With rev-vdW-DF2, we obtain for the reaction RuO(cymene)* → RuO* + cymene* on Ru(10-15) (cymene: p-cymene) a Ru-C bond length in the transition state (breaking bond) of 3.31 Å, a magnitude of the TS imaginary frequency with the slab atoms held fixed of 14 1/cm and a ZPE difference between transition state and initial state of 0.03 eV.

With rev-vdW-DF2, we obtain for the reaction RuCp2* → Ru(Cp)* + (Cp)* on Al-terminated RuAl(100) precovered with 6.2 CH3 per nm² (1.61 nm² surface supercell) (remark: the saddle has no imaginary mode on a rigid slab; a lower path may have been missed; DFT didn't follow the whole path) a Ru-C bond length in the transition state (breaking bond) of 2.75 Å, a Q_ads^TS (Bader, net) of -1.18 e and a ZPE difference between transition state and initial state of -0.15 eV.